Calculated properties

rev-vdW-DF2 gives 5-ML MoS2 with AbA/CaC/AcA/CaC/AbA interlayer registry (sites lettered from the bottom, anions in capitals) (remark: not checked against measurements; this method probably binds layers somewhat too strongly) an interlayer binding energy per unit area per interface of 22.71 meV/Å².
r2SCAN+rVV10 gives a SnSSe (S-Sn-Se from the bottom) on ZrS2 bilayer sliding from AbC AcB to AbC BaC stacking (sites lettered from the bottom, anions in capitals, strained to a common lattice) (remark: not checked against measurements) an E_bind in the AbC AcB configuration of 16.07 meV/Å², a sliding barrier out of AbC AcB stacking of 19.21 meV per unit cell, a sliding barrier per unit area out of AbC AcB stacking of 1.615 meV/Å², a sliding barrier out of AbC BaC stacking of 9.64 meV per unit cell and a peak interlayer shear stress out of AbC AcB stacking of 354 MPa.
optB86b-vdW gives few-layer WS2 (N = 6) with AbA BcB CaC BcB AbA BcB stacking (sites lettered from the bottom, anions in capitals) (remark: not checked against measurements; this method probably binds layers somewhat too strongly) an interlayer binding energy per unit area per interface of 25.14 meV/Å².
rev-vdW-DF2 gives a 3-layer stack of WSi2N4 in AbBcBbA CaAbAaC AbBcBbA stacking (sites lettered from the bottom, anions in capitals) (remark: not checked against measurements; this method probably binds layers somewhat too strongly) an interlayer binding energy per unit area per interface of 23.54 meV/Å².
LDA gives an antiparallel bilayer of H-WTe2 on GaS sliding from AbbA BaB to AbbA CbC stacking (sites lettered from the bottom, anions in capitals, strained to a common lattice) (remark: not checked against measurements; the LDA lacks long-range dispersion) an interlayer binding energy (in AbbA BaB stacking) of 11.10 meV/Å².
rev-vdW-DF2 gives a bilayer of PtSSe (Se-Pt-S from the bottom) on GaS sliding from AbbA BaC to AbbA CbA stacking (sites lettered from the bottom, anions in capitals, strained to a common lattice) (remark: not checked against measurements; sensitive to the choice of valence shells) an interlayer binding energy (in AbbA BaC stacking) of 16.41 meV/Å², a ΔE_slide out of AbbA BaC stacking of 14.07 meV per unit cell, a sliding barrier per area (out of AbbA BaC stacking) of 1.244 meV/Å², an energy barrier for interlayer sliding away from AbbA CbA stacking of 13.66 meV per unit cell and a peak interlayer shear stress (out of AbbA BaC stacking) of 284 MPa.
optB86b-vdW gives an antiparallel bilayer of H-WTe2 on ZrS2 sliding from AbC AcA to AbC BaB stacking (sites lettered from the bottom, anions in capitals, strained to a common lattice) (remark: not checked against measurements; rough, as the gap is nearly or fully closed; sensitive to the choice of valence shells) an interlayer binding energy (in AbC AcA stacking) of 25.69 meV/Å², a sliding barrier (out of AbC AcA stacking) of 36.85 meV per unit cell, a sliding barrier per area (out of AbC AcA stacking) of 3.310 meV/Å², a sliding barrier out of AbC BaB stacking of 2.46 meV per unit cell and a peak interlayer shear stress (out of AbC AcA stacking) of 604 MPa.
r2SCAN+rVV10 gives a bilayer of GaSe-type GaInSe2 (Se-Ga-In-Se from the bottom) on ZrSe2 sliding from AbC AccA to AbC BaaB stacking (sites lettered from the bottom, anions in capitals, strained to a common lattice) (remark: not checked against measurements) an interlayer binding energy (in AbC AccA stacking) of 16.01 meV/Å², a sliding barrier height leaving AbC AccA stacking of 21.58 meV per unit cell, an area-normalised sliding barrier out of AbC AccA stacking of 1.697 meV/Å² and a ΔE_slide out of AbC BaaB stacking of 8.39 meV per unit cell.
optB86b-vdW predicts that a stack of α-In2Se3-type Ga2Se3 (fourfold side down), α-In2Se3-type Ga2Se3 (fourfold side up) and α-In2Se3-type Ga2Se3 (fourfold side up) (bottom to top) in AbBcA BaCcB CbAaC stacking (sites lettered from the bottom, anions in capitals) (remark: not checked against measurements; rough, as the gap is nearly or fully closed; sensitive to the choice of valence shells) has an interlayer binding energy per unit area per interface of 19.97 meV/Å².
optB86b-vdW predicts that 1L-HfSe2 on polar 1L-In2Te3 (α-In2Se3 type) (2×2 on √3×√3 cells, rotated by 30°, the polar layer strained to fit, the polar layer's dipole away from HfSe2, which lies on its sixfold side) (remark: not checked against measurements; sensitive to the choice of valence shells) has an interlayer binding energy of 17.60 meV/Å² and an interlayer distance between facing atomic planes of 3.390 angstrom.
rev-vdW-DF2 predicts that single-layer PtS2 stacked on polar single-layer CuInP2S6 (√3×√3 on 1×1 cells, rotated by 30°, the polar layer strained to fit, the polar layer's dipole towards PtS2, which lies on its side with the Cu) (remark: not checked against measurements; this method probably binds layers somewhat too strongly) has an interlayer binding energy of 20.43 meV/Å².
rev-vdW-DF2 predicts that single-layer BN stacked on polar single-layer CuInP2Se6 (√7×√7 on 1×1 cells, rotated by 19°, the polar layer strained to fit, the polar layer's dipole away from BN, which lies on its side without the Cu) (remark: not checked against measurements; sensitive to the choice of valence shells) has an interlayer binding energy of 15.07 meV/Å² and an interlayer distance between facing atomic planes of 3.450 angstrom.